{"compound": "reaction RhCl3(g) + SiH3N(CH3)2(g) → Rh(N(CH3)2)Cl2(g) + SiH3Cl(g) (ligand exchange)", "method": "transition-state theory with Eckart tunneling on ωB97M-V//ωB97X-D3(BJ)", "remark": "not checked against measurements; in ωB97M-V at 300 °C it's limited by collisions, so only an upper bound; a ground state's spin is unsure; part of the path wasn't followed, so the barrier may be higher; needs a change of spin, so may be far slower; overstated, as the saddle lies below the reactants", "log10(k∞/cm³ molecule⁻¹ s⁻¹) at 100 °C on the singlet surface": -9.5, "log10(k∞/cm³ molecule⁻¹ s⁻¹) at 200 °C on the singlet surface": -9.5, "log10(k∞/cm³ molecule⁻¹ s⁻¹) at 300 °C on the singlet surface": -9.4, "log10(k∞/cm³ molecule⁻¹ s⁻¹) at 400 °C on the singlet surface": -9.4}
{"compound": "reaction of Mo(CH3O)2Cl3 with CH3OH to form Mo(CH3O)3Cl2 and HCl in the gas phase", "method": "transition-state theory with Eckart tunneling on PW6B95-D3(BJ)//ωB97X-D3(BJ)", "remark": "the same calculation in ωB97M-V missed its lab check on rates; overstated, as the saddle lies below the reactants", "log₁₀ of the second-order rate constant (cm³ molecule⁻¹ s⁻¹) in the infinite-pressure limit at 100 °C": -14.1, "log₁₀ of the second-order rate constant (cm³ molecule⁻¹ s⁻¹) in the infinite-pressure limit at 200 °C": -14.2, "log₁₀ of the second-order rate constant (cm³ molecule⁻¹ s⁻¹) in the infinite-pressure limit at 300 °C": -14.3, "log₁₀ of the second-order rate constant (cm³ molecule⁻¹ s⁻¹) in the infinite-pressure limit at 400 °C": -14.3}
{"compound": "gas-phase reaction of Rh(Me-amd)(CO)2 with Si2H6 by oxidative addition to form Rh(Me-amd)(SiH3)2(CO)2", "system": "Me-amd: N,N'-dimethylacetamidinate", "method": "transition-state theory with Eckart tunneling on r2SCAN-D4//ωB97X-D3(BJ)", "remark": "the same calculation in ωB97M-V missed its lab check on rates; may be far slower at low pressure", "log₁₀ of the second-order rate constant (cm³ molecule⁻¹ s⁻¹) in the infinite-pressure limit at 100 °C": -20.8, "log₁₀ of the second-order rate constant (cm³ molecule⁻¹ s⁻¹) in the infinite-pressure limit at 200 °C": -19.6, "log₁₀ of the second-order rate constant (cm³ molecule⁻¹ s⁻¹) in the infinite-pressure limit at 300 °C": -18.7, "log₁₀ of the second-order rate constant (cm³ molecule⁻¹ s⁻¹) in the infinite-pressure limit at 400 °C": -18.1}
{"compound": "gas-phase reaction MoH2Cp2 + Si(OH)(CH3)(OSiH3)2 → MoH(OSi(CH3)(OSiH3)2)Cp2 + H2", "system": "second reactant: a molecular model of a silanol beside a methyl; surface modeled: a low-k organosilicate", "method": "transition-state theory with Eckart tunneling on PW6B95-D3(BJ)//ωB97X-D3(BJ)", "remark": "not checked against measurements", "log₁₀ of the second-order rate constant (cm³ molecule⁻¹ s⁻¹) in the infinite-pressure limit at 100 °C": -38.1, "log₁₀ of the second-order rate constant (cm³ molecule⁻¹ s⁻¹) in the infinite-pressure limit at 200 °C": -33.6, "log₁₀ of the second-order rate constant (cm³ molecule⁻¹ s⁻¹) in the infinite-pressure limit at 300 °C": -30.6, "log₁₀ of the second-order rate constant (cm³ molecule⁻¹ s⁻¹) in the infinite-pressure limit at 400 °C": -28.4}
{"compound": "metathesis reaction Ir(CH3)3F3 + Al(CH3)3 → Ir(CH3)4F2 + Al(CH3)2F in the gas phase", "method": "transition-state theory with Eckart tunneling on PBE0-D3(BJ)//ωB97X-D3(BJ)", "remark": "not checked against measurements; part of the path wasn't followed, so the barrier may be higher; overstated, as the saddle lies below the reactants; the pair may be trapped as a complex; strong spin-orbit coupling is left out", "log₁₀ of the second-order rate constant (cm³ molecule⁻¹ s⁻¹) in the infinite-pressure limit at 100 °C": -9.5, "log₁₀ of the second-order rate constant (cm³ molecule⁻¹ s⁻¹) in the infinite-pressure limit at 200 °C": -9.8, "log₁₀ of the second-order rate constant (cm³ molecule⁻¹ s⁻¹) in the infinite-pressure limit at 300 °C": -10.5, "log₁₀ of the second-order rate constant (cm³ molecule⁻¹ s⁻¹) in the infinite-pressure limit at 400 °C": -11.3}
{"compound": "vapor-phase conversion of SiH(CH3)2(N(CH3)2) to SiH2(CH3)(N(CH3)2) through ligand exchange with AlH3 (coproduct AlH2(CH3))", "method": "transition-state theory with Eckart tunneling on ωB97M-V//ωB97X-D3(BJ)", "remark": "not checked against measurements", "log₁₀ of the second-order rate constant (cm³ molecule⁻¹ s⁻¹) in the infinite-pressure limit at 100 °C": -23.0, "log₁₀ of the second-order rate constant (cm³ molecule⁻¹ s⁻¹) in the infinite-pressure limit at 200 °C": -21.2, "log₁₀ of the second-order rate constant (cm³ molecule⁻¹ s⁻¹) in the infinite-pressure limit at 300 °C": -20.1, "log₁₀ of the second-order rate constant (cm³ molecule⁻¹ s⁻¹) in the infinite-pressure limit at 400 °C": -19.2}
{"compound": "metathesis reaction SiHCl3 + SiF4 → SiHCl2F + SiClF3 in the gas phase", "method": "transition-state theory with Eckart tunneling on CCSD(T)//ωB97X-D3(BJ)", "remark": "not checked against measurements", "log₁₀ of the second-order rate constant (cm³ molecule⁻¹ s⁻¹) in the infinite-pressure limit at 100 °C": -39.6, "log₁₀ of the second-order rate constant (cm³ molecule⁻¹ s⁻¹) in the infinite-pressure limit at 200 °C": -34.3, "log₁₀ of the second-order rate constant (cm³ molecule⁻¹ s⁻¹) in the infinite-pressure limit at 300 °C": -30.8, "log₁₀ of the second-order rate constant (cm³ molecule⁻¹ s⁻¹) in the infinite-pressure limit at 400 °C": -28.3}
{"compound": "the gas-phase ligand exchange TaH3Cp2 + AlCl3 → TaH3CpCl + AlCpCl2", "method": "transition-state theory with Eckart tunneling on r2SCAN-D4//ωB97X-D3(BJ)", "remark": "not checked against measurements; the pair may be trapped as a complex", "log₁₀ of the second-order rate constant (cm³ molecule⁻¹ s⁻¹) in the infinite-pressure limit at 100 °C": -26.1, "log₁₀ of the second-order rate constant (cm³ molecule⁻¹ s⁻¹) in the infinite-pressure limit at 200 °C": -23.8, "log₁₀ of the second-order rate constant (cm³ molecule⁻¹ s⁻¹) in the infinite-pressure limit at 300 °C": -22.3, "log₁₀ of the second-order rate constant (cm³ molecule⁻¹ s⁻¹) in the infinite-pressure limit at 400 °C": -21.2}